When trigonal HfPt3Se6Te2 [P3m1] is calculated with optPBE-vdW, the near-Fermi-level density of states (DOS, window half-width ≈ 0.4 eV) is 0.298 states/eV per atom.

When substitutional P on the Sb site (P_Sb) in trigonal BaLaPd2Sb2 [P-3m1] (substitution level 1/8) is calculated with r²SCAN+SOC (remark: doubtful), the near-Fermi-level density of states (DOS, window half-width ≈ 0.4 eV) is 0.384 states/eV per atom.

We ran AM05 on tetragonal Hf12ZrAl3 [P4/mmm] and found that its near-Fermi-level density of states (DOS, window half-width ≈ 0.4 eV) is 1.019 states/eV per atom.

When substitutional Y on the Ta site (Y_Ta) in β-ditantalum nitride (substitution level 1/18) is calculated with HSE06, the near-Fermi-level density of states (DOS, window half-width ≈ 0.4 eV) is 0.226 states/eV per atom.

When a neutral Ti interstitial (Ti_i) in tetragonal Ba2TiNbO6 [P4/mmm] (30-atom supercell) is calculated with optB88-vdW, the near-Fermi-level density of states (DOS, window half-width ≈ 0.4 eV) is 0.330 states/eV per atom.

We ran optPBE-vdW on rhombohedral VW8Mo4 [R-3m] and found that its near-Fermi-level density of states (DOS, window half-width ≈ 0.4 eV) is 0.508 states/eV per atom.

When a neutral Rh vacancy in RuRhAl12 [Amm2] (56-atom cell) is calculated with r²SCAN, the near-Fermi-level density of states (DOS, window half-width ≈ 0.4 eV) is 0.311 states/eV per atom.

When substitutional Pb on the Sn site (Pb_Sn) in D019 Ti3Sn [P63/mmc] (substitution level 1/6) is calculated with PBEsol, the near-Fermi-level density of states (DOS, window half-width ≈ 0.4 eV) is 1.214 states/eV per atom.

We ran r²SCAN on FePt3Ni8 [P2/m] and found that its near-Fermi-level density of states (DOS, window half-width ≈ 0.4 eV) is 0.970 states/eV per atom, its spin polarisation near the Fermi level is -66.49 % and its maximum atom-resolved spin moment is 3.305 Bohr magnetons.

We ran rev-vdW-DF2 on cubic TiPtCuAl [F-43m] and found that its near-Fermi-level density of states (DOS, window half-width ≈ 0.4 eV) is 0.432 states/eV per atom.

We ran r²SCAN-L on a neutral Ga interstitial (Ga_i) in cubic MgGa3 [Pm-3m] (32-atom supercell) (remark: doubtful) and found that its near-Fermi-level density of states (DOS, window half-width ≈ 0.4 eV) is 0.370 states/eV per atom.

We ran PBEsol on tetragonal CaRhAsF [P4/nmm] and found that its near-Fermi-level density of states (DOS, window half-width ≈ 0.4 eV) is 0.477 states/eV per atom.

We ran HSE06 on substitutional Ru on the Rh site (Ru_Rh) in rhombohedral Y2Ir3Rh [R-3m] (substitution level 1/4) and found that its near-Fermi-level density of states (DOS, window half-width ≈ 0.4 eV) is 0.557 states/eV per atom.

We ran WC on Co2Cu5Al5 [P3m1] and found that its near-Fermi-level density of states (DOS, window half-width ≈ 0.4 eV) is 0.542 states/eV per atom, its spin polarisation near the Fermi level is -22.17 % and its maximum atom-resolved spin moment is 0.993 Bohr magnetons.

We ran mBEEF on substitutional O on the N site (O_N) (site 2 of 2) in trigonal Ti8Al2C3N3 [P-3m1] (x_O = 11.1%) and found that its near-Fermi-level density of states (DOS, window half-width ≈ 0.4 eV) is 0.327 states/eV per atom.

We ran N12 on a neutral missing Y atom (v_Y) (site 3 of 3) in tetragonal Y5PdCu4 [P4/mmm] (40-atom supercell) and found that its near-Fermi-level density of states (DOS, window half-width ≈ 0.4 eV) is 0.744 states/eV per atom.